First-principles data

clean NiSi(010) surface (indexed in Pnma with b as the shortest axis), surface Ni atom (bonded to H and 4 Si, and to Si of the adsorbate; 0.2 Å above the adsorbate-free surface's top heavy atom) beside intact adsorbed SiH3(NMe2), surface concentration Γ = 0.89 nm⁻² by r²SCAN ΔSCF on r²SCAN+rVV10 geometries (remark: its lab check passed, but had no case like this; the thin slab distorts; the surface is metastable, as it has a lower form; its calibration, in a metal, may not carry over) -> Ni 2p3/2 binding energy (referenced to the Fermi level, calibrated to one measured line) 853.76 eV